With SevenNet-0+D3(BJ) (machine-learned potential), we obtain for Cu2MnTiS4 (space group Fmm2, #42) (lattice fixed to that of Cu2MnZrS4) a bulk modulus of 60 GPa.

Calculations on Y2AsSb (space group P-6m2, #187) with PET-MAD-S 1.6 (machine-learned potential) yield a bulk modulus of 66 GPa.

Calculations on CoCuP (space group F-43m, #216) (lattice fixed to that of CoCuAs) with r²SCAN yield a bulk modulus of 113 GPa.

With EAM (force field), we obtain for Co2PtPd (space group Pmmm) a bulk modulus of 222 GPa.

Calculations on Mg4Ir8Al3Si (space group Pm-3m, #221) with SevenNet-l3i5 (machine-learned potential) yield a bulk modulus of 183 GPa.

With r²SCAN, we obtain for TiTaFeCo (space group F-43m, #216) a bulk modulus of 185 GPa.

With PET-MAD-S 1.6 (machine-learned potential), we obtain for Ba2BiVN4 (space group P4mm, #99) a bulk modulus of 90 GPa.

Calculations on MoAs (space group P6_3/mmc, #194) with HSE06 yield a bulk modulus of 209 GPa.

With MACE-MPA-0 (machine-learned potential), we obtain for CaLuCuS3 (space group Cmcm, #63) a bulk modulus of 59 GPa.

Calculations on CsMg2Cd2As3 (space group P4mm, #99) with PBEsol yield a bulk modulus of 30 GPa.

With MACE-MPA-0 (machine-learned potential), we obtain for Sc2TiBiO6 (space group R3, #146) a bulk modulus of 137 GPa.

Calculations on VMnFe4 (space group F-43m) with r²SCAN (remark: doubtful) yield a bulk modulus of 138 GPa.

Calculations on Zr3Sn3Ta2N2 (space group Fmmm, #69) with PBEsol yield a bulk modulus of 139 GPa.

With PET-OMat-S (machine-learned potential), we obtain for Ba3Au2P4 (space group C2/m) a bulk modulus of 56 GPa.

Calculations on SrSbO3 (space group C2/m, #12) with PBEsol yield a bulk modulus of 137 GPa.

With HSE06, we obtain for CuTaF6 (space group P4_2/mcm, #132) a bulk modulus of 35 GPa.

Calculations on Cd3Hg3SSe5 (space group P3m1, #156) with PET-OMat-S+D3(BJ) (machine-learned potential) yield a bulk modulus of 49 GPa.

With r²SCAN, we obtain for Ag2CdGeS3Se (space group Cm, #8) a bulk modulus of 57 GPa.

Calculations on H3S2 (space group P1) with r2SCAN+D3(BJ) yield a bulk modulus of 10 GPa.

Calculations on CsNa2As (space group R3m, #160) with SevenNet-0 (machine-learned potential) yield a bulk modulus of 12 GPa.

With PET-OMAD-S (machine-learned potential), we obtain for Ag12CuIn3 (space group P4/mmm, #123) a bulk modulus of 102 GPa.

Calculations on Mg3MnN2O (space group P4/mmm, #123) with PBEsol yield a bulk modulus of 129 GPa.

With SevenNet-0 (machine-learned potential), we obtain for Fe6GaAl (space group P4/mmm, #123) a bulk modulus of 187 GPa.

Calculations on Rh3CuAl2 (space group P3m1, #156) with r²SCAN yield a bulk modulus of 189 GPa.

Calculations on CaMg (space group Pm-3m, #221) with r²SCAN yield a bulk modulus of 27 GPa.

Calculations on CdGa4P4S (space group R3m, #160) with PET-OMAD-S (machine-learned potential) yield a bulk modulus of 74 GPa.

With PET-MAD-S 1.6 (machine-learned potential), we obtain for CaAl2S4 (space group I4/m) a bulk modulus of 28 GPa.

With Stillinger-Weber (force field), we obtain for CdHg3STe3 (space group Amm2) a bulk modulus of 47 GPa.

With LDA, we obtain for BaPbO2 (space group P4/mmm) a bulk modulus of 99 GPa.

With PET-OMat-S (machine-learned potential), we obtain for La3Co2Zn2 (space group C2/m, #12) a bulk modulus of 49 GPa.

Calculations on Sc4PtZnAlGa (space group R3m, #160) with PET-OMat-S (machine-learned potential) yield a bulk modulus of 86 GPa.

With SevenNet-0 (machine-learned potential), we obtain for CoBiO (space group R-3m, #166) a bulk modulus of 32 GPa.